{"compound": "clean tungsten (110) surface", "system": "reaction [C5H7O2]* + Mo(cht)(CO)3 → [C5H7O2]Mo(cht)(CO)2* + CO (Mo(cht)(CO)3 = tricarbonyl(cycloheptatriene)molybdenum) at a full inhibitor layer of acetylacetone (enol) (bound by Hacac → C5H7O2* + ½ H2; 2.7 per nm²), 1.48 nm² of surface per supercell", "method": "r2SCAN+rVV10", "remark": "not checked against measurements; a spectator ligand has slipped on or left its metal", "final-state energy with products adsorbed, relative to reactants at infinite separation [eV]": 0.87}
{"compound": "a-SiO2 (4.1 OH/nm²)", "system": "reaction HCOOH → O2CH* + H* (by O-H scission, opening one of the surface's Si-O bonds), 1.45 nm² of surface per supercell", "method": "HSE06-D3(BJ)//r2SCAN+rVV10", "remark": "not checked against measurements; one patch of a glass that a learned potential made; the slab has a lower form", "reaction energy to the adsorbed products relative to the separated reactants (annealed surface) [eV]": -1.05}
{"compound": "the reaction cyclo[C(CH2CH3)(O)CHCHCHCH]* → (EtCp)* + O* on Ru(0001)", "method": "rev-vdW-DF2", "remark": "not checked against measurements", "ΔE_rxn (species adsorbed separately) [eV]": -1.48}
{"compound": "splitting of Al(CH3)F* into co-products AlF* and CH3* on the (321) face of molybdenum", "method": "rev-vdW-DF2", "remark": "this method puts whole depositions too far uphill", "ΔE_rxn (species adsorbed separately) [eV]": -0.59}
{"compound": "β-Si3N4 (0001) surface with NH2 and NH densities of 6.0 and 6.0 nm⁻², respectively", "system": "reaction N-H* + N-SiH3* → (N)2SiH2* + H2 (later ligand exchange; following N-H* + SiH3(NiPr2) → N-SiH3* + HNiPr2; the grafted Si is bonded to one NH of the surface), slab model with a 1.50 nm² lateral cell", "method": "HSE06-D3(BJ)//r2SCAN+rVV10", "remark": "not checked against measurements", "reaction energy to the separated products [eV]": 0.08, "ΔE_rxn (adsorbed products, before desorption) [eV]": 0.00, "desorption energy of the gaseous product [eV]": 0.08}
{"compound": "the reaction MoNF3* → MoNF2* + F* on Mo/N-terminated β-Mo2N(001)", "method": "optB88-vdW//rev-vdW-DF2", "remark": "this method puts whole depositions too far uphill", "ΔE_rxn (species adsorbed separately) [eV]": 0.49}
{"compound": "SiCl2I(ads) → SiCl2(ads) + I(ads) on hexagonal MoSi2(10-11) (Si termination)", "method": "optB88-vdW//rev-vdW-DF2", "remark": "not checked against measurements; the surface itself rearranges", "ΔE_rxn (species adsorbed separately) [eV]": -0.79}
{"compound": "splitting of CHOH* into co-products CH* and OH* on the (0001) face of cobalt", "method": "rev-vdW-DF2", "remark": "not checked against measurements", "ΔE_rxn (species adsorbed separately) [eV]": -1.03}
{"compound": "decomposition of adsorbed CC(CF3)O to adsorbed CF3CO and adsorbed atomic carbon on the Rh(211) surface", "method": "RPBE//rev-vdW-DF2", "remark": "not checked against measurements", "ΔE_rxn (species adsorbed separately) [eV]": -0.16}
{"compound": "otherwise clean Ge(001)-2×1", "system": "reaction H* + H* → H2(g) (recombinative desorption) at neighbouring atoms of two dimers in one row (Ge-H and Si-H), 2.56 nm² cell", "method": "rev-vdW-DF2//r2SCAN+rVV10", "remark": "not checked against measurements", "reaction energy to the separated products [eV]": 1.01, "ΔE_rxn (adsorbed products, before desorption) [eV]": 1.10}
{"compound": "SiI3OCH(CH3)2* → SiI2OCH(CH3)2* + I* on the Si-terminated C54-TiSi2(111) surface", "method": "rev-vdW-DF2", "remark": "not checked against measurements", "ΔE_rxn (species adsorbed separately) [eV]": -1.26}
{"compound": "SiH3CH2CHCH2(ads) → CH2CHCH2(ads) + SiH3(ads) on mixed-terminated (Ni/Si) NiSi(111)", "method": "r2SCAN+rVV10//rev-vdW-DF2", "remark": "not checked against measurements", "ΔE_rxn (species adsorbed separately) [eV]": -1.19}
{"compound": "elementary step H2O* + O* → 2OH* on NiAl(110) with mixed Al/Ni termination", "method": "rev-vdW-DF2", "remark": "not checked against measurements", "ΔE_rxn (species adsorbed separately) [eV]": -0.11}
{"compound": "the reaction CH3CCCCH3* → CH3CCCCH2* + H* on Al/Rh-terminated RhAl(110)", "method": "rev-vdW-DF2", "remark": "not checked against measurements", "ΔE_rxn (species adsorbed separately) [eV]": -0.05}
{"compound": "reaction chd* → cyclo[CH2CHCHCHCHCH]* + H* on Si-terminated tetragonal WSi2(112)", "system": "chd: 1,3-cyclohexadiene", "method": "RPBE//rev-vdW-DF2", "remark": "not checked against measurements", "ΔE_rxn (species adsorbed separately) [eV]": 0.09}
{"compound": "the reaction CH3NC(CH3)NCH2* → CH3NC(CH3)NCH* + H* on Al/Co-terminated CoAl(110)", "method": "rev-vdW-DF2", "remark": "not checked against measurements", "ΔE_rxn (species adsorbed separately) [eV]": -0.37}
{"compound": "reaction Ir(EtCp)(chd)* → Ir(chd)* + (EtCp)* on Ir(111)", "system": "chd: 1,3-cyclohexadiene", "method": "RPBE//rev-vdW-DF2", "remark": "this method puts whole depositions too far uphill", "ΔE_rxn (species adsorbed separately) [eV]": -2.21}
{"compound": "*AlH2 → *AlH + *H on Al3Ti(110) (Al-terminated)", "method": "RPBE//rev-vdW-DF2", "remark": "this method puts whole depositions too far uphill", "ΔE_rxn (species adsorbed separately) [eV]": 0.12}
{"compound": "a-Al2O3 (7.2 OH/nm²)", "system": "reaction O-[C6H15Si]* + MoO2Cl2 → O-MoOCl2(O[C6H15Si])* at a full inhibitor layer of butyl(dimethylamino)dimethylsilane (bound by SiMe2(nBu)(NMe2) + H* → SiC6H15* + C2H7N; 2.7 per nm²), 1.11 nm² of surface per supercell", "method": "r2SCAN+rVV10", "remark": "not checked against measurements; one patch of a glass that a learned potential made; the slab has a lower form", "final-state energy with products adsorbed, relative to reactants at infinite separation [eV]": -0.72}
{"compound": "reaction SiHI2* → SiI2* + H* on Si-terminated ZrSi2(021) (axes c < a < b)", "method": "rev-vdW-DF2", "remark": "not checked against measurements", "ΔE_rxn (species adsorbed separately) [eV]": -0.45}
{"compound": "amorphous TiO2 with 4.1 OH per nm²", "system": "reaction O-H* + HfCp2Cl2 → O-Hf(C5H5)Cl2* + CpH (with further changes of bonds; HfCp2Cl2 = dichlorobis(cyclopentadienyl)hafnium), 1.46 nm² cell", "method": "ωB97M-V//r2SCAN+rVV10", "remark": "not checked against measurements; one patch of a glass that a learned potential made; other bonds change too", "overall reaction energy, separated reactants to separated products [eV]": -1.01, "desorption energy of the gaseous by-product [eV]": 0.06}
{"compound": "*AlCl3 → *AlCl2 + *Cl on RuAl(100) (Al-terminated)", "method": "rev-vdW-DF2", "remark": "this method puts whole depositions too far uphill", "ΔE_rxn (species adsorbed separately) [eV]": 0.51}
{"compound": "Ti(0001) at a terrace loading of 0.8 Cl/nm²", "system": "etch step *TiCl + *Cl → TiCl2(g) (the Ti is an adatom, and takes Cl from the terrace), periodic surface cell, 1.19 nm² in area", "method": "RPBE//r2SCAN+rVV10", "remark": "not checked against measurements; its electronic state is in doubt; r2SCAN+rVV10's magnetism here may be an artefact", "surface reaction energy before product desorption [eV]": 0.20, "ΔE_rxn with the product adsorbed in its lowest-energy form found [eV]": -0.08}
{"compound": "the reaction SiHI2* → SiHI* + I* on Si-terminated IrSi(011) (axes b < a < c)", "method": "RPBE//rev-vdW-DF2", "remark": "not checked against measurements", "ΔE_rxn (species adsorbed separately) [eV]": -0.53}
{"compound": "amorphous SiCN:H with a hydrogen content of 39 at.% (simulation cell Si36N22C28H54)", "system": "reaction Si-N + NH3 → Si-NH2 + H-N of one molecule with one Si-N bond, at one 1.79 Å bond selected for low product energy, attacked Si coordinated by 4 N, leaving N by 3 Si, Si–N–Si angles of 112° and 127° to the breaking bond", "method": "PBE0-D3(BJ) on r2SCAN+rVV10 geometries", "remark": "the same calculation in r2SCAN+rVV10 missed its lab check on reaction energies; the glass is a bond-switching model", "reaction energy relative to the gas-phase molecule and the pristine glass (negative = exothermic) [eV]": -1.15}
{"compound": "Si(100) (2×1) reconstructed surface with every dimer atom capped by one H", "system": "reaction Si-H* + Si2H6 → Si-SiH3* + SiH4, 1.18 nm² of surface per supercell", "method": "HSE06-D3(BJ)//r2SCAN+rVV10", "remark": "not checked against measurements", "final-state energy with products adsorbed, relative to reactants at infinite separation [eV]": -0.62, "overall reaction energy, separated reactants to separated products [eV]": -0.39, "desorption energy of the gaseous by-product [eV]": 0.23}
{"compound": "AlH(CH3)(ads) → AlH(ads) + CH3(ads) on mixed-terminated (Al/Ir) IrAl(110)", "method": "rev-vdW-DF2", "remark": "this method puts whole depositions too far uphill; a bond is so stretched that an adsorbate may be little more than its pieces", "ΔE_rxn (species adsorbed separately) [eV]": 0.85}
{"compound": "the reaction CH2C(C)N* → CH2CC* + N* on Al-terminated Al3Ta(110)", "method": "rev-vdW-DF2", "remark": "not checked against measurements", "ΔE_rxn (species adsorbed separately) [eV]": 0.41}
{"compound": "SiCl3_ads → SiCl2_ads + Cl_ads step on the Ru/Si-terminated surface of CsCl-type RuSi(110)", "method": "r2SCAN+rVV10//rev-vdW-DF2", "remark": "not checked against measurements", "ΔE_rxn (species adsorbed separately) [eV]": 0.47}